First-principles data

With r2SCAN+rVV10, we obtain for CaSbIO7 (Imma) an atomic volume of 13.8 Å³ per atom.
Calculations on AlTeI (P6_3mc) with r2SCAN+rVV10 yield an atomic volume of 35.1 Å³ per atom.
Calculations on Ga2Te5 (gallium telluride) (I4/m) with r2SCAN+rVV10 yield an atomic volume of 31.6 Å³ per atom.
Calculations on Tl2TiS2 (thallium titanium sulfide) (P-3m1) with r2SCAN+rVV10 yield an atomic volume of 22.5 Å³ per atom.